Within LAK on r2SCAN geometries, a Ga atom (with a share of the trapped electrons; neighbours O at 1.93, 2.02 and 2.05 Å; nearest metal Zn at 2.47 Å; 1.67 Å from the defect) at an O vacancy holding one H (charge -1; as H on metal; the missing O was bonded to 2 Ga and 1 Zn; nearest metals Zn at 1.5 Å, Ga at 1.7 Å, Ga at 2.1 Å, In at 3.3 Å and In at 3.8 Å) in low-density amorphous structure of InGaZnO4 at 5.24 grams per cubic centimetre (remark: such values missed their lab check; a learned potential made the glass; metals trap two of the electrons, and in HSE06 such forms are almost never as stable as charge +1) is found to have a ⁷¹Ga quadrupole coupling C_Q (eQV_zz/h) of -35.1 MHz and a quadrupolar asymmetry of 0.24.